With HSE, we obtain for a manganese substitutional on gallium neighboring a lithium substitutional on gallium in gallium mononitride (charge +1, spin 1/2, about Cs symmetry, nucleus: Ga with 4 N at 1.93 to 2.02 Å, 3.2 Å from the atom with the most spin, mean of 2 alike) (remark: the ground state is unsure; may not be the lowest state of this charge; may be spin-contaminated) a quadrupole coupling eQVzz/h of ⁶⁹Ga of 21.7 MHz, a field-gradient asymmetry η of 0.16, a net spin on the atom (in its Voronoi cell) of 0.008 electrons, a net s spin on the atom (in its PAW sphere) of 0.003 electrons and a net p spin on the atom (in its PAW sphere) of 0.006 electrons.

With r2SCAN on HSE06 geometries, we obtain for Be on Ga's site next to Sn on Ga's site in beta-Ga2O3 (C2/m) (charge +1, spin 1/2, on the Ga site with 4 O at a mean 1.84 Å and the Ga site with 6 O at a mean 2.00 Å, about Cs symmetry, nucleus: Ga with 4 O at 1.83 to 1.88 Å, 4.39 Å from the atom with the most spin) a quadrupole coupling eQVzz/h of ⁶⁹Ga of 17.3 MHz and a net spin on the atom (in its Voronoi cell) of 0.000 electrons.